GaAl$_{3}$AsSb$_{3}$ (space group P3m1), (11-20) slab, slab thickness = 4.3 Å
functional: HSE06
ionization potential: 5.77 eV

Sn$_{12}$GeSiO$_{16}$ (space group P3m1), neutral tin self-interstitial (Sn$_\text{i}$), vs. pure elements, 30 atoms/cell
functional: HSE06
remark: doubtful: it includes the strain energy of another functional's geometry
formation energy: 2.81 eV

cesium thallium zinc antimonide (CsTlZn$_{2}$Sb$_{2}$) (space group P-3m1), (11-20) slab, slab thickness = 6.8 Å
functional: HSE06
surface energy: 0.34 J/m2

Hf$_{4}$ZrS$_{9}$Se (space group P3m1), neutral sulfur self-interstitial (S$_\text{i}$), vs. pure elements, 45 atoms/cell
functional: LDA
remark: doubtful: it includes the strain energy of another functional's geometry
formation energy: 0.58 eV

KNa2P, (110) film, about 8 Å thick (on the ordered crystal's own axes), with Ag for the outermost Na
functional: r2SCAN
calculated band gap: 0.00 eV

sodium iridium sulfide (NaIrS$_{2}$) (space group P-3m1), (11-20) slab, slab thickness = 3.6 Å
functional: r2SCAN
surface energy: 0.95 J/m2

Ca-Mg-Ir compound Ca$_{2}$Mg$_{3}$Ir (space group P6$_{3}$/mmc)
functional: PBEsol
elastic constant C33: 101.5 GPa
elastic constant C44: 28.65 GPa
Poisson's ratio (Hill average): 0.300
longitudinal speed of sound in a polycrystal: 4.416 km/s
transverse speed of sound in a polycrystal: 2.361 km/s
elastic Debye temperature: 277.2 K

potassium mercury telluride (K$_{2}$HgTe$_{2}$) (space group Ibam), tellurium-site selenium (Se$_\text{Te}$), 1 in every 12 substituted
functional: HSE06
calculated widest gap near the Fermi level: 1.978 eV
calculated gap between filled and empty levels: 1.978 eV

Ca$_{2}$AlGeAs (space group P-1)
functional: r2SCAN
lattice constant a: 4.271 Å
lattice constant b: 6.599 Å
lattice constant c: 8.739 Å

silver tin selenide (Ag$_{2}$SnSe$_{3}$) (space group Cmc2$_{1}$), (010) slab, slab thickness = 7.3 Å
functional: HSEsol
calculated band gap: 1.60 eV
measured: bulk Ag2SnSe3 (phase not stated): band gap 0.81 eV (293 K, photoelectric measurements)

USeO$_{5}$ (space group P2$_{1}$/m), isolated sheet, 2L
functional: r2SCAN+D3(BJ)
electron affinity: 4.94 eV

Cr-Zn compound CrZn$_{6}$ (space group I4/mmm)
functional: r2SCAN
lattice constant a: 5.327 Å
lattice constant c: 7.535 Å

scandium gallium nitride (Sc$_{5}$GaN$_{6}$) (space group C2/m), (010) slab, slab thickness = 14.1 Å
functional: HSE06
calculated smallest direct gap: 1.701 eV

Zr$_{8}$C$_{3}$N$_{4}$O (space group R-3m), carbon-site boron (B$_\text{C}$), 1 in every 6 substituted
functional: PBEsol
density of states within about 0.4 eV of the Fermi level: 0.268 states/eV per atom

tantalum cobalt boride (Ta$_{2}$Co$_{6}$B) (space group Fm-3m), boron-site nitrogen (N$_\text{B}$), 1 in every 4 substituted
functional: PBEsol
substitution energy: 0.51 eV

Ti-Ta-Nb compound Ti$_{2}$Ta$_{4}$Nb (space group P-1), (010) slab, slab thickness = 6.1 Å
functional: HSE12s
density of states within about 0.2 eV of the Fermi level: 0.888 states/eV per atom